Task: estimate the r2SCAN+D3(BJ)-ATM result for AgLiO in Cmmm.
Answer: volume 12 Å³ per atom